First-principles data

* Fe4Ga3AlO12 (iron gallium aluminum oxide) (Pm): r²SCAN+U theoretical density 5.09 g/cm^3
* Pb6SiO8 (F-43m): r²SCAN high-frequency dielectric constant ε∞ (r2SCAN) 4.70
* TlLuSe2 (R-3m): r²SCAN+rVV10 theoretical VBM–CBM gap 1.2 eV
* CaCu5-type YFe5 (P6/mmm): r²SCAN bulk modulus 118 GPa